First-principles data

CH2C(O)CHC(C)O adsorbed on Mo(111) by rev-vdW-DF2 → net Bader charge of the adsorbate -2.63 e, work function shift on adsorption at 1 adsorbate per 1.2 nm² 0.04 eV, highest harmonic vibrational frequency of the adsorbate 2981 cm^-1
SiH2OCH3 adsorbed on Si-terminated ZrSi2(021) (axes c < a < b) by rev-vdW-DF2 → net Bader charge of the adsorbate -0.26 e, work function shift on adsorption at 1 adsorbate per 0.92 nm² -0.76 eV, highest harmonic vibrational frequency of the adsorbate 3012 cm^-1
W(OH)Cl4 adsorbed on Si-terminated tetragonal WSi2(112) by rev-vdW-DF2 (remark: the surface itself rearranges; some starts fell apart, so it may be short-lived) → net Bader charge of the adsorbate -1.81 e, work function shift on adsorption at 1 adsorbate per 1.24 nm² 0.53 eV, highest harmonic vibrational frequency of the adsorbate 3482 cm^-1
oxygen adatom on the (111) face of rhodium with a pre-existing C5H5 adlayer of 1.9 rings per nm², 1.57 nm² cell by rev-vdW-DF2 → net Bader charge of the adsorbate -0.79 e, ΔWF on adsorption 0.07 eV, highest harmonic vibrational frequency of the adsorbate 478 cm^-1
adsorbed CH$_2$NH$_2$ on Si-terminated TaSi$_2$(10$\bar{1}$2) by rev-vdW-DF2 → net Bader charge of the adsorbate -0.62 e, work function shift on adsorption at 1 adsorbate per 1.53 nm² -0.48 eV, highest harmonic vibrational frequency of the adsorbate 3358 cm^-1
SiH2(NMe2)2 adsorbed on hydroxylated monoclinic HfO2(-111), with 2.3 terminal OH and 2.3 bridging OH per nm², coverage 0.76 per nm², intact by r2SCAN+rVV10 (remark: a bond of the surface opens) → net Bader charge of the adsorbate 0.22 e, adsorption-induced vacuum level shift -0.31 eV
SiF$_4$/anatase-TiO$_2$(101), clean surface, coverage 0.86 per nm², intact by r2SCAN+rVV10 (remark: at best metastable, as a reacted form is lower in r2SCAN+rVV10) → net Bader charge of the adsorbate 0.03 e, adsorption-induced vacuum level shift 0.73 eV
Hf(NMe2)4 adsorbed on 4H-SiC(0001), with one OH on each top Si atom, coverage 1.02 per nm², intact by r2SCAN+rVV10 (remark: an idealized termination; at best metastable, as a reacted form is lower in r2SCAN+rVV10) → net Bader charge of the adsorbate 0.15 e, adsorption-induced vacuum level shift -0.46 eV
RuO(ads) on Zn-precovered Ru(0001) with an Zn areal density of 13.8 × 10^14 cm⁻², 1.02 nm² cell by rev-vdW-DF2 → net Bader charge of the adsorbate -0.84 e, ΔWF on adsorption 0.14 eV, highest harmonic vibrational frequency of the adsorbate 552 cm^-1
InMe3 adsorbed on dried amorphous SiO2, with strained, exposed Si and 1.4 free OH per nm², coverage 0.69 per nm², intact by r2SCAN+rVV10 (remark: one small patch, and a learned potential made the glass; the surface is metastable, as it has a lower form; at best metastable, as a reacted form is lower in r2SCAN+rVV10) → net Bader charge of the adsorbate 0.01 e, adsorption-induced vacuum level shift 0.09 eV
Nb(CH3) adsorbed on Si-terminated NbSi2(10-12) by rev-vdW-DF2 → net Bader charge of the adsorbate 0.64 e, work function shift on adsorption at 1 adsorbate per 1.53 nm² -0.15 eV, highest harmonic vibrational frequency of the adsorbate 2997 cm^-1
MoCl$_5$ on hydroxylated α-Al$_2$O$_3$(0001) with 15.3 bridging OH per nm², coverage 0.73 per nm², intact by r2SCAN+rVV10 (remark: at best metastable, as a reacted form is lower in r2SCAN+rVV10; a bond of the surface opens) → net Bader charge of the adsorbate -0.32 e, adsorption-induced vacuum level shift 1.80 eV, modulus of the adsorbate's Hirshfeld-projected spin magnetic moment 1.02 μ_B
H2S adsorbed on zinc-blende ZnS(110), with one H2S for each top Zn, a third of them split into SH and H, coverage 0.82 per nm², intact by r2SCAN+rVV10 → net Bader charge of the adsorbate -0.01 e, adsorption-induced vacuum level shift 0.10 eV
CCHCH(C)O adsorbed on the Ir(211) surface by rev-vdW-DF2 → net Bader charge of the adsorbate -1.11 e, work function shift on adsorption at 1 adsorbate per 1.09 nm² -0.37 eV, highest harmonic vibrational frequency of the adsorbate 2999 cm^-1
SiH2Cl adsorbed on Co/Si-terminated CoSi(100) precovered with 20.5 Co per nm², 1.17 nm² cell by rev-vdW-DF2 (remark: an adsorbed state may be short-lived) → net Bader charge of the adsorbate -0.12 e, ΔWF on adsorption 0.12 eV, highest harmonic vibrational frequency of the adsorbate 1649 cm^-1
atomic H adsorbed on bare C54-TiSi2(001), coverage 0.64 per nm² by r2SCAN+rVV10 (remark: the thin slab distorts; the surface is metastable, as it has a lower form) → net Bader charge of the adsorbate -0.69 e, adsorbate-induced work-function shift, Δφ 0.03 eV, modulus of the adsorbate's Hirshfeld-projected spin magnetic moment 0.00 μ_B